HSE06 hybrid DFT run on tetragonal Li2CdSe2 in P-4m2 finished: calculated smallest direct gap = 2.50 eV
r2SCAN meta-GGA run on orthorhombic ZrGa2 in Imma finished: bulk resistivity at room temperature = 20.1 μΩ cm
r2SCAN+rVV10 run on rhombohedral Ca3(BO3)2 (tricalcium borate) in R-3c finished: electron band mass = 0.55 m_0
r2SCAN meta-GGA run on Y3Sc3RuTe2 in P-62m finished: majority-minus-minority spin polarisation of the current = -15 %, lowest Drude plasma frequency in any crystal direction = 1.71 eV, plasma frequency maximized over polarization directions = 2.20 eV, ρλ product = 31.0 10⁻¹⁶ Ω m², best-axis resistivity scaling figure of merit ρ0 × λ = 22.2 10⁻¹⁶ Ω m², product of bulk resistivity and mean free path along the least favourable axis = 38.6 10⁻¹⁶ Ω m²
PBEsol, quasi-harmonic to first order run on U2NiGa6 in Fm-3m finished: PBEsol coefficient of linear thermal expansion (CLTE) at room temperature, averaged over the three axes = 11.6 ppm/°C, linear thermal expansivity α averaged from 300 K to 1000 K using the PBEsol functional = 12.3 ppm/°C, thermodynamic Gruneisen parameter γth from PBEsol at room temperature = 1.63, isochoric thermal pressure coefficient at room temperature calculated with the PBEsol functional = 3.84 MPa/K
the Bethe-Salpeter equation (on r2SCAN's bands) run on monoclinic H2B2P2O7 in C2, gap: G0W0 finished: Bethe-Salpeter binding energy Eb of the first singlet exciton = 1.557 eV, energy spacing from the lowest singlet exciton (S1) to the first nondark one = 0.000 meV, E(S1) − E(T1) = 302.4 meV
r2SCAN meta-GGA run on tetragonal Fe2CuGe in P4/mmm finished: largest atomic magnetic moment = 2.80 μB, Js = 0.00 T, unsigned degree of spin polarisation at EF = 0.0 %, magnetic energy difference ΔE = E_other − EFM (lowest-energy other order) = -15 meV per magnetic atom
r2SCAN meta-GGA run on rhombohedral AgSn3SbTe5 in R3m finished: volume per atom = 31.0 Å3/atom
r2SCAN, for the best-conducting or the mean polarisation run on Ti2PTe2 in R-3m (remark: above a zero of ε1 at 0.94 eV that is too damped to count) finished: first plasmon energy Ep (best-conducting or mean polarisation) = 18.30 eV
DFT (PBEsol) run on tetragonal BaPd2P2 in P4/mmm finished: bulk resistivity at room temperature = 22.4 μΩ cm
r2SCAN meta-GGA run on rhombohedral NaAuF2 in R-3m finished: net magnetization = 0.00 Bohr magnetons per atom
r2SCAN+rVV10 run on cubic LiYNiSn in F-43m finished: largest principal effective mass of holes = 0.34 m_0, separation ΔE between the top valence band and the next lower band at the hole band edge = 0.79 eV, minimum energy separation to the next conduction band for states near the CBM = 1.92 eV, minimum splitting between the top two valence bands near the VBM = 0.27 eV, n-type Fermi surface complexity factor Nv*K* = 13.5
r2SCAN+D4 run on monoclinic AsPS3 in C2 (remark: without LO-TO splitting) finished: top zone-centre optical mode = 488 cm^-1
r2SCAN+rVV10 run on ScTeCl in Cmcm finished: calculated VBM–CBM gap = 0.53 eV
linear response in r2SCAN run on hexagonal CaC6 in P6/mmm finished: EPC constant λ calculated with r2SCAN = 1.07; vs experimental value: CaC6 (R-3m): electron–phonon coupling constant 0.7 (specific heat)
r2SCAN meta-GGA run on monoclinic NbMoO5(OH) in P2_1 finished: r2SCAN-calculated ε_inf = 5.08
r2SCAN meta-GGA run on monoclinic MgIn2Si2O8 in P2_1/c finished: r2SCAN-calculated ε_inf = 3.07
r2SCAN meta-GGA run on CaMg2TeO6 in R3 (remark: without LO-TO splitting) finished: top zone-centre optical mode = 729 cm^-1
DFT (PBEsol) run on tetragonal KNb2O5 in I4_1/amd, wavelength: 633, thickness: 10 finished: lowest plasma energy Ep over electric-field directions = 0.87 eV, middle principal plasma frequency normalised by the highest = 1, spectral width of the transparent region above the lowest plasmon frequency = 0.08 eV, reflectivity at 633 nm = 24 %, negative of the ratio of the real to the imaginary part of the permittivity at 633 nm = 0.00, L* value = 42
r2SCAN+rVV10 run on triclinic Pd2ICl3 in P1 finished: electron DOS mass = 1.00 m_0, electron effective mass in the lightest direction = 0.38 m_0, electron effective mass in the heaviest direction = 1.19 m_0, splitting between the lowest and next conduction bands at the conduction band minimum = 0.50 eV, valence-band DOS effective mass = 1.48 m_0, mh* along the lightest direction = 0.65 m_0
DFT (PBEsol) run on tetragonal SrPd2Ga2 in I4/mmm, wavelength: 633, thickness: 10 finished: C* (CIE L*C*h) = 19, total solar absorptance of a smooth, flat surface = 30 %, T_vis (10 nm film) = 49 %, spectral width of the hyperbolic region = 0.00 eV
r2SCAN meta-GGA run on hexagonal Y7Pt3 in P6_3mc finished: crystallographic density Dx = 7.44 g/cm³, formation energy ΔEcp relative to the most competing phases = 15 meV per atom, E_coh = 5.47 eV/atom, N(EF) = 1.13 per eV per atom
time-dependent LDA run on orthorhombic VTcBC in Cmcm finished: energy of the dominant peak in the electron energy-loss spectrum from time-dependent DFT = 27.0 eV
r2SCAN meta-GGA run on tetragonal YRh4B4 in P4_2/nmc finished: net magnetization = 0.00 Bohr magnetons per atom